crystal, space group, system, method, remark, result
Cs₃RbI₄, "Im3̄m, no. 229", -, PET-MAD-S 1.6 (machine-learned potential), -, heat of formation -1.9 eV/atom
As₄GeS₈, "F4̄3m, no. 216", under 3 GPa, vdW-DF3-opt2, -, V/N 21 Å^3/atom
MgGa2S4, R3m, -, r2SCAN, -, heat of formation -1.0 eV/atom
LuFeSi, "P6̄2m, no. 189", -, r2SCAN, doubtful, B0 104 GPa
MoW3S8, Imm2, -, rev-vdW-DF2, -, V/N 18 Å^3/atom
InGaS3, Cmc21, -, r2SCAN+D3(BJ), -, V/N 22 Å^3/atom
Mg₂TiO₄ (magnesium orthotitanate), "P3̄m1, no. 164", -, SCAN, doubtful, average electron effective mass 3.91 m_e
YFe, P63/mmc, -, PBEsol, -, V/N 19 Å^3/atom